Computed values

| crystal | case | theory | remark | result |
|---|---|---|---|---|
| amorphous gallium-zinc oxide (5:1 Ga:Zn) | metal atom (of those within 4 Å) whose 1s level changes most at an O vacancy (charge +2) | r2SCAN ΔSCF | not checked against measurements; a learned potential made the glass; most sites include a lasting rearrangement of the glass | 1σ of the Zn 2p CLS (N = 7 sites with Zn as that atom) 0.44 eV |
| amorphous oxide with a metal composition of In:Ga:Zn = 5:1:6 | nearest metal to an H on metal at an O vacancy holding one H (charge -1; with two electrons trapped on metals) | LAK ΔSCF on r2SCAN geometries | not checked against measurements; a learned potential made the glass; most sites may ionize in a larger cell; some sites aren't minima in HSE06; some sites include a lasting rearrangement of the glass; most sites are probably less stable than at charge +1 | 1σ of the Zn 2p CLS (N = 13 sites with Zn as that atom) 0.18 eV |
| amorphous indium-zinc oxide (1:3 In:Zn) | nearest metal to an H on metal at an O vacancy holding one H (charge -1; with two electrons trapped on metals) | HSE06 ΔSCF on r2SCAN geometries | not checked against measurements; a learned potential made the glass; most sites may ionize in a larger cell; some sites aren't minima in HSE06; some sites include a lasting rearrangement of the glass; most sites are probably less stable than at charge +1 | 1σ of the Zn 2p CLS (N = 23 sites with Zn as that atom) 0.23 eV |
| amorphous indium-zinc oxide (2:1 In:Zn) | nearest metal to an H on metal at interstitial H (charge -1) | HSE06 ΔSCF on r2SCAN geometries | not checked against measurements; a learned potential made the glass; some sites may ionize in a larger cell; some sites include a lasting rearrangement of the glass; most sites probably have a lower form | 1σ of the Zn 2p CLS (N = 16 sites with Zn as that atom) 0.28 eV |
| a-InGaZnO4 (cooling rate 3 K/ps) | metal atom (of those within 4 Å) whose 1s level changes most at interstitial H (charge +1) | LAK ΔSCF on r2SCAN geometries | not checked against measurements; a learned potential made the glass; most sites include a lasting rearrangement of the glass | 1σ of the Zn 2p CLS (N = 7 sites with Zn as that atom) 0.35 eV |
| amorphous oxide with a metal composition of In:Ga:Zn = 2:1:3 | nearest metal to an H on metal at interstitial H (charge -1) | LAK ΔSCF on r2SCAN geometries | not checked against measurements; a learned potential made the glass; some sites aren't minima in HSE06; some sites include a lasting rearrangement of the glass; most sites probably have a lower form | 1σ of the Zn 2p CLS (N = 17 sites with Zn as that atom) 0.34 eV |